amorphous InGaZnO4 quenched at 3 K/ps, O atom (bonded to 1 In, 2 Ga and 1 Zn at 1.93 to 2.46 Å), defect-free, quenched sample 7 by LAK on r²SCAN geometries (remark: such values missed their lab check; a learned potential made the glass; the sign means little, as η is near 1) → quadrupole coupling C_Q of ¹⁷O -2.55 MHz